Calculated properties

aminated m-HfO2(001) bearing 3.8 μ-NH2 and 3.8 μ-OH per nm², one impact of a neutral 25 eV Ar atom, incident along the normal, aimed at a point 0.1 Å from the highest Hf atom, on a line that passes 1.90 Å from H 1.2 Å above the top and 1.82 Å from N 0.4 Å above the top, slab at 0 K, at the moment of the greatest force on the projectile
functional: r²SCAN
remark: not checked against measurements; one trajectory, not a mean
potential energy (relative to the slab at rest and the projectile far away): 18.98 eV

amorphous multicomponent oxide with In, Ga and Zn cations in a mole ratio of 1:3:2, O atom (bonded to 1 In, 1 Ga and 2 Zn; 2.93 Å from the defect) at an O vacancy with one H 2.1 Å away (charge -1; as H on metal; the missing O was bonded to 1 In, 1 Ga and 1 Zn; the metals nearest to the vacant site are Zn at 1.5 Å, Ga at 1.6 Å, In at 2.4 Å, Ga at 3.1 Å and Zn at 3.3 Å)
functional: HSE06 on r2SCAN geometries
remark: such values missed their lab check; a learned potential made the glass; the structure isn't a minimum in HSE06; metals trap two of the electrons, and in HSE06 such forms are almost never as stable as charge +1
quadrupole coupling C_Q of ¹⁷O: -2.33 MHz

(101)-oriented alpha-cristobalite SiO2 with a silanol number of 4.9 OH/nm2 (all single silanols), reaction O-Pd(acac)* + HCOOH → O-Pd(O2CH)* + Hacac (co-reactant's ligand exchange; following O-H* + Pd(acac)2 → O-Pd(acac)* + Hacac; the grafted Pd is bonded to one O and one OH of the surface), 1.63 nm² supercell
functional: RPBE//r2SCAN+rVV10
remark: r2SCAN+rVV10 missed its lab check on barriers
activation barrier (from the adsorbed state): 1.26 eV
transition-state energy (relative to the separated reactants): 1.03 eV
reverse barrier (from the adsorbed products): 0.01 eV

HfF4 + CH3CH2OH → Hf(CH3CH2O)F3 + HF (gas-phase protonolysis)
functional: ωB97X-D3(BJ)
Hf-O distance (new bond in the first product): 1.90 Å
Hf-O Mayer bond order (new bond in the first product): 1.06
Hirshfeld charge on the Hf in the first product: 0.99 e
H-F distance (new bond in the second product): 0.93 Å
H-F Mayer bond order (new bond in the second product): 0.97

wurtzite GaN (P63mc), Si_N center, uncharged, spin magnetic moment 1 μB
functional: GGA-PBEsol
remark: from a small supercell, whose images affect the defect strongly
on-site force constant of Si (softest direction): 14.0 eV/Å²
on-site force constant of Si (intermediate direction): 17.5 eV/Å²
on-site force constant of Si (stiffest direction): 21.0 eV/Å²

amorphous multicomponent oxide with In, Ga and Zn cations in a mole ratio of 1:1:2, O atom (bonded to 1 Ga and 2 Zn; 2.93 Å from the defect) at an O vacancy (charge 0; the missing O was bonded to 2 In, 1 Ga and 1 Zn; nearest metals Ga at 1.6 Å, In at 1.9 Å, Zn at 2.3 Å, In at 2.7 Å and Ga at 3.0 Å)
functional: HSE06 on r2SCAN geometries
remark: such values missed their lab check; a learned potential made the glass; includes a lasting rearrangement of the glass
quadrupole coupling C_Q of ¹⁷O: 4.93 MHz

Si2N2O with an amorphous structure, reaction Si-O + H2S → Si-SH + H-O of one molecule with one Si-O bond, avg. over 3 typical bond sites
functional: PBE0-D3(BJ) on r2SCAN+rVV10 geometries
remark: barely checked against measurements; a learned potential made the glass; probably about 0.2 eV too low, to judge by coupled cluster on molecules; at some sites the attacked bond doesn't fully break; at some sites a higher saddle may lie on the way
transition-state energy (relative to the free gas and the empty glass): 3.26 eV

low-density amorphous InGaZnO4 (5.53 g/cm³), metal with the most spin at an O vacancy holding one H (charge 0; with one electron trapped on metals)
functional: LAK on r2SCAN geometries
remark: not checked against measurements; a learned potential made the glass; the isotropic part lacks core polarization; such forms are almost never the stable ones; some sites may ionize in a larger cell; some sites aren't minima in HSE06
isotropic ⁶⁹Ga hyperfine coupling (mean over 4 sites where that is Ga): 2199 MHz
isotropic ⁶⁹Ga hyperfine coupling (lowest of 4 sites where that is Ga): 1374 MHz
isotropic ⁶⁹Ga hyperfine coupling (highest of 4 sites where that is Ga): 3442 MHz
scatter (1σ) of the isotropic ⁶⁹Ga hyperfine coupling (over 4 sites where that is Ga): 986 MHz

atomic O on the Ru/Si-terminated CsCl-type RuSi(110) surface, the most weakly bound atom of an adsorbed layer of 9.6 O atoms/nm² (7 per cell), with the others left on the surface, most stable site
functional: rev-vdW-DF2
remark: the layer reconstructs the surface, and other reconstructions may be lower; metastable, as a structure with another adatom moved lies lower
vibrational frequency of O in the fixed host (lowest of three modes): 299 cm⁻¹
vibrational frequency of O in the fixed host (middle of three modes): 481 cm⁻¹
vibrational frequency of O in the fixed host (highest of three modes): 738 cm⁻¹

surface reaction N2H4(ads) → 2 NH2(ads) on Ir(111) with 1.2 EtCp per nm² coadsorbed, surface cell area 1.61 nm²
functional: r2SCAN+rVV10//rev-vdW-DF2
remark: not checked against measurements
reaction energy (each species adsorbed separately): -1.20 eV

P21/c ZrO2 with 3.12% of the cations replaced by Zn, charge-balanced by O vacancies at 1.56% site concentration, polar-phase (001) in-plane lattice, ε∥ = -2%, this phase in its lowest-energy epitaxial orientation, single quasirandom Zr31ZnO63 supercell
functional: LDA
remark: not checked against measurements
energy relative to the polar Pca21 film: -26.2 meV per formula unit

gas-phase ligand exchange between WH2Cl3 and SiH4 to form WH3Cl2 and SiH3Cl
functional: ωB97X-D3(BJ)
remark: a structure keeps a stray imaginary mode
reaction entropy at 298 K and 1 bar: 4.5 J/(mol K)
zero-point contribution to the reaction enthalpy: 2.8 kJ/mol

aqueous F⁻ + SiH2(GeH3)-GeH3 (SiGe cluster model), fourth transition state of Si-Ge bond cleavage, 2 further explicit waters, etchant at 1 mol/L, associative path; at this point: H transfer
functional: ωB97M-V/SMD//B3LYP-D4
intrinsic atomic orbital charge on the central Si: 0.94 e
intrinsic atomic orbital charge on the leaving Ge: -0.14 e

monoclinic Ga2O3, Sr_Ga center, Ga site type: 6 × O at mean 2.00 Å, spin polarization 1 μB at q = +2 and 2 μB at q = +1
functional: HSE
remark: the same atoms are lower as another defect; the spin is unsure; may be a broken-symmetry spin state; such values missed their lab check
effective phonon energy (charge +2, along the +2/+1 configuration coordinate): 37 meV
relaxation energy (charge +1, from the geometry of charge +2): 1.39 eV
Huang Rhys factor (charge +1, from the geometry of charge +2): 33
effective phonon energy (charge +1, along the +2/+1 configuration coordinate): 37 meV

one CH4 molecule on suspended monolayer h-BN containing an 16-atom pore of four rings fused as in pyrene, edged by 10 atoms each terminated with one H, at the top of the barrier to passing through, sides of the relaxed defect inequivalent, one called upper
functional: r2SCAN+rVV10
remark: the top lies outside the opening, and another way may avoid it
longest C-H bond length in the molecule: 1.090 Å
widening of the opening (mean in-plane move of the nearest H atoms away from the guest): 0.01 Å
widening of the opening (mean in-plane move of the nearest B atoms away from the guest): 0.01 Å
largest displacement of an atom of the sheet: 0.73 Å
deformation energy of the sheet: 0.01 eV
net spin moment: 0.00 μB

cubic In2O3, N_O center, q = -1, defect density 1×10²⁰ cm⁻³, without phonon-carrier scattering
functional: HSE06 (partly with r2SCAN force constants) + T-matrix and Boltzmann transport
remark: the same calculation in r2SCAN missed its lab check on dopants that give free carriers; the defect's scattering is probably a little low
mean phonon-defect scattering rate from the force-constant change alone (0.5 THz): 0.0034 ns⁻¹
mean phonon-defect scattering rate from the force-constant change alone (1 THz): 0.053 ns⁻¹
mean phonon-defect scattering rate from the force-constant change alone (1.5 THz): 0.28 ns⁻¹
mean phonon-defect scattering rate from the force-constant change alone (2 THz): 0.99 ns⁻¹
mean phonon-defect scattering rate from the force-constant change alone (3 THz): 6.5 ns⁻¹
mean phonon-defect scattering rate from the force-constant change alone (4 THz): 13 ns⁻¹